Simulation summary

| Crystal | Symmetry | Case | Theory | Remark | Result |
|---|---|---|---|---|---|
| monoclinic gallium oxide | - | niobium-for-gallium substitution (Nb(Ga)), octahedral Ga site, charge +2 | HSE06 | - | d(Nb–O) for the 5th–6th nearest O atoms 2.10 Å; radial spring constant between niobium and the 5th to 6th closest oxygen atoms 2.4 eV/Å² |
| ZnInGaO4 | R3m | Nb on Ga's site, ordered model, charge +2 | HSE06 | its small supercell probably lowers the symmetry | d(Nb–O) for the 3 closest O atoms 1.88 Å; force constant k of the Nb–O stretch (3 nearest O atoms) 18.9 eV/Å²; d(Nb–O) for the 4th–5th nearest O atoms 1.97 Å; radial spring constant between niobium and the 4th to 5th closest oxygen atoms 8.2 eV/Å² |
| wurtzite zinc oxide | - | niobium-for-zinc substitution (Nb(Zn)), charge +3 | r2SCAN | - | d(Nb–O) for the 4 closest O atoms 1.87 Å; force constant k of the Nb–O stretch (4 nearest O atoms) 22.3 eV/Å² |